With DFT (PBEsol), we obtain for CoPtNi3 (space group I4mm) a calculated energy gap of 0.00 eV. Calculations on TiIrCuAl(110) (space group F-43m) (8.5 Å film) with HISS+SOC yield a DOS within ~0.2 eV of EF of 0.462 states/eV per atom. With r2SCAN+SOC, we obtain for LaPt₂Ge(110) (space group Pnma) (7.7 Å film) (remark: doubtful: it includes the strain energy of another functional's geometry) a surface formation energy of 1.10 J/m^2. With DFT (PBEsol), we obtain for Al substituting for Ni in Ni3N (space group P6322) (1 in 18) a DOS within ~0.4 eV of EF of 0.585 states/eV per atom. With DFT (PBEsol), we obtain for La₃Cu₂ (space group I4/mmm) (remark: without LO-TO splitting) a highest phonon wavenumber at q = 0 (without LO–TO splitting) of 114 cm^-1. Calculations on Sc₄BiTe₃ (space group Pmmm) with PET-OMat-S (machine-learned potential) yield a volume per atom of 26.1 Å^3/atom. Calculations on a Ge_{Si} center (next to 4 Mn and 1 Si) in MnFeSi₄ (space group P4/mmm) (1 in 36) with r2SCAN meta-GGA yield a DOS within ~0.4 eV of EF of 0.335 states/eV per atom, a degree of spin polarisation around EF of -6.89 %, a net spin magnetization integrated over the cell of 8.5 μ_B and a maximum local spin moment of 1.156 μ_B. Calculations on the (010) surface of NbVC (space group C2/m) (7.5 Å film) with r2SCAN meta-GGA yield a DOS within ~0.2 eV of EF of 0.635 states/eV per atom.